First-principles data

- adsorbate-free AlN(10-10), reaction WF6 → WF5* + F* (dissociative adsorption), 0.93 nm² supercell: r2SCAN+rVV10 (remark: this method missed its lab check on barriers; a lower path may exist) activation barrier (from the adsorbed state) 0.01 eV, transition-state energy (relative to the separated reactants) -4.03 eV
- a-InGaO (In:Ga = 1:5), O atom (bonded to 1 In and 2 Ga; 3.77 Å from the defect) at an O vacancy (charge 0; the missing O was bonded to 1 In and 2 Ga; nearest metals In at 1.4 Å, Ga at 1.5 Å, Ga at 2.5 Å, In at 3.4 Å and Ga at 3.6 Å): HSE06 on r2SCAN geometries (remark: such values missed their lab check; a learned potential made the glass) quadrupole coupling C_Q of ¹⁷O 4.70 MHz
- Si0.5Ge0.5(100)-2×1 with one H saturating the dangling bond of each dimer atom, etch step (*Ge)(*Si)(*SiH)GeH + H(g) → (*Ge)(*SiH)GeH2 + *Si• (H• breaking the Ge-Si back bond, from the Ge side), at a site with one Ge that starts bonded to H at 1.54, Si at 2.40, Si at 2.46 and Ge at 2.44 Å, whose 2.40 Å bond breaks, 1.22 nm² cell: HSE06-D3(BJ)//r2SCAN+rVV10 with a ωB97M-V cluster correction (remark: not checked against measurements; one random arrangement of the alloy) reaction energy (from the separated reactants to the product) -0.85 eV
- α-AlF3 (11-20), ligand transfer F* + B(CH3)3 → CH3* + BF(CH3)2, which hands CH3 to a top Al atom (originally bonded to 5 F), 1.39 nm² supercell: ωB97M-V//r2SCAN+rVV10 (remark: r2SCAN+rVV10 missed its lab check on barriers) activation barrier (from the adsorbed state) 0.43 eV, transition-state energy (relative to the separated reactants) -0.25 eV, reverse barrier (from the adsorbed products) 0.27 eV